transition-state theory on RPBE with r²SCAN+rVV10's prefactor run on a single Sn adatom on Ag(100) (remark: the same calculation in r2SCAN+rVV10 missed its lab check on barriers) finished: hop frequency per pathway in the easiest direction at 25 °C = 3100 s⁻¹, hop frequency per pathway in the easiest direction at 100 °C = 190000 s⁻¹, hop frequency per pathway in the easiest direction at 250 °C = 2e+07 s⁻¹, hop frequency per pathway in the easiest direction at 400 °C = 2.7e+08 s⁻¹
GGA-PBEsol run on OH/H-terminated Si(100)-(2×1) (one of each per dimer, all OH on the same side of the dimer row), band of the Hf-O stretch of O bonded to Hf and Si (mixed with the motion of the slab's own bonds; Si-O stretch of O bonded to Hf and Si; one mode per cell) at the reacting site before the step O-H* + O-HfCl3* → (O)2HfCl2* + HCl (earlier: HfCl4 binds at O-H and loses Cl as HCl), lateral cell size 1.2 nm² (remark: not checked against measurements) finished: infrared intensity I⊥ (per cell, field perpendicular to the surface plane) = 2.2 km/mol
rev-vdW-DF2 run on the reaction H2* → 2 H* on Ru(10-15) precovered with 2.4 Me-amd per nm², 1.69 nm² cell, Me-amd: N,N'-dimethylacetamidinate (remark: this method missed its lab check on clean surfaces' barriers; any barrier to entering the layer is left out) finished: transition-state energy relative to the gas-phase reactant = -0.15 eV
harmonic transition-state theory on RPBE//rev-vdW-DF2 run on splitting of surface-bound Si3H8 into adsorbed SiH3SiHSiH3 and one hydrogen adatom on the silicon-terminated (10-12) face of NbSi2 precovered with 9.1 chlorine atoms per square nanometer, simulation cell of 1.53 nm² in the surface plane (remark: the layer has a lower arrangement that the search missed; the barrier may be too high, as the path starts above the reactants' lowest state; the surface itself rearranges; the layer rearranges into a higher form than its reference, and a lower one may exist; the search may have missed a lower arrangement of the layer; may include a further rebuilding of the surface) finished: log₁₀ of the reaction probability per gas-surface collision at 300 °C, without blocking by the layer = -32.0
rev-vdW-DF2 run on TS geometry for migration of atomic nitrogen into Mo(100), N coverage 5.0 nm⁻² (4 per cell), least strongly bound atom between its lowest-energy surface and subsurface (depth ≤ 2.15 Å) sites, others stay on the surface finished: N vibrational frequency (lower of two transverse modes, frozen lattice) = 444 cm⁻¹, vibrational wavenumber of N in the frozen host (upper of two modes normal to the path) = 745 cm⁻¹
r²SCAN+rVV10//rev-vdW-DF2 run on Ru(CO)4 adsorbed on Ru/Si-terminated CsCl-type RuSi(110) precovered with 6.2 CH3 per nm², simulation cell of 0.97 nm² in the surface plane (remark: the same calculation in rev-vdW-DF2 missed its lab check on clean surfaces; the surface itself rearranges; an adsorbed state may be short-lived; it may split as it lands) finished: ΔE_ads relative to the clean surface (positive = weaker adsorption) = 0.57 eV
PBEsol ΔSCF on r²SCAN+rVV10 geometries run on α-cristobalite SiO2(101) slab with single (Q3) silanols at a coverage of 4.9 nm⁻², surface O atom (bonded to Si, and to Al of the adsorbate; 0.3 Å below the adsorbate-free surface's top heavy atom) beside the adsorbed product of the step O-AlEt2* + O3 → O-AlEt(CH2CH2-OOOH)* (earlier: AlEt3 monomer binds at O-H and loses Et as C2H6), surface coverage 0.61 nm⁻² (remark: its lab check passed, but had no case like this; the product may have lower forms) finished: O 1s core-level binding energy (CLBE, from the surface's pre-adsorption vacuum level, aligned to one measured peak) = 536.73 eV, XPS chemical shift of O 1s from the substrate component = -1.21 eV
LAK on r²SCAN geometries run on amorphous ternary oxide containing gallium and zinc in a mole ratio of 2 to 1, O atom (bonded to 2 Ga and 1 Zn; 3.00 Å from the defect) at an O vacancy (charge 0; the missing O was bonded to 2 Ga and 1 Zn; nearest metals Ga at 1.4 Å, Ga at 1.7 Å, Zn at 2.1 Å, Ga at 3.5 Å and Ga at 3.8 Å) (remark: such values missed their lab check; a learned potential made the glass) finished: ¹⁷O quadrupole coupling C_Q (eQV_zz/h) = 4.82 MHz
RPBE on r²SCAN+rVV10 geometries run on polar o-phase (Pca21) Hf0.5Zr0.5O2 (111) layer between two grounded Pt (111) contacts, 6 cation planes thick, ordered alloy, fcc Pt strained to fit the film, abrupt single-domain model, polarization counted from cubic fluorite, with Al in place of all the outermost cations and 1/2 O removed for each outermost cation at its top interface, polarized away from the top interface (remark: the same calculation in HSE06 missed its lab check; an electrode reconstructed) finished: electron Schottky barrier height with polarization pointing away from the interface = 2.16 eV, electron Schottky barrier height with polarization pointing toward the interface = 2.09 eV, hole Schottky barrier height with polarization pointing away from the interface = 1.92 eV, hole barrier height for polarization directed toward the interface = 1.99 eV
r²SCAN run on amorphous In-Zn oxide (In:Zn = 1:2), In atom (bonded to 5 O; 3.09 Å from the defect) at an O vacancy with one H 4.2 Å away (charge -1; as H on metal; the missing O was bonded to 2 In and 2 Zn; the metals nearest to the vacant site are In at 1.6 Å, Zn at 2.0 Å, Zn at 2.5 Å, In at 3.1 Å and Zn at 3.3 Å) (remark: such values missed their lab check, which had only other elements; a learned potential made the glass; it may ionize in a larger cell; metals trap two of the electrons, and in HSE06 such forms are almost never as stable as charge +1) finished: C_Q(¹¹⁵In) = -227 MHz, asymmetry ηQ of the quadrupole coupling tensor = 0.70
PBEsol on HSE06 geometries run on Si(001) with an overlayer of SiO2 (model 3), Si vacancy with added 2 H (charge 0; 3.4 Å into the Si from the interface; nearest its centre are H at 1.0 Å, H at 1.1 Å and Si at 2.4 Å) in a stack (remark: atoms' shifts narrowly missed their lab check; one small model of the interface) finished: initial-state ΔBE(Si 2p) due to the defect (avg. of 2 atoms, lower ΔBE of 2 site types 4.1 Å from defect center) = -0.08 eV, change in Si 2p binding energy on introducing the defect (initial-state model, single atom, higher in value of 2 kinds of site 4.1 Å from the defect centre) = -0.02 eV, initial-state contribution to the defect-induced O 1s binding-energy shift of an atom 4.3 Å from the defect's center = 0.00 eV, initial-state contribution to the defect-induced Si 2p binding-energy shift of an atom 4.4 Å from the defect's center = -0.01 eV, initial-state contribution to the defect-induced O 1s binding-energy shift of an atom 4.6 Å from the defect's center = -0.05 eV
LAK on r²SCAN geometries run on amorphous ternary oxide containing indium and gallium in a mole ratio of 1 to 5, Ga atom (neighbours O at 1.76, 1.82, 1.85 and 1.88 Å; nearest metal Ga at 3.05 Å; 2.88 Å from the defect) at an O vacancy (charge +2; the missing O was bonded to 2 Ga; nearest metals Ga at 2.7 Å, Ga at 2.7 Å, Ga at 2.9 Å, Ga at 2.9 Å and Ga at 3.4 Å) (remark: such values missed their lab check; a learned potential made the glass; includes a lasting rearrangement of the glass; the sign means little, as η is near 1) finished: ⁷¹Ga QCC (C_Q) = -17.6 MHz, asymmetry ηQ of the quadrupole coupling tensor = 0.99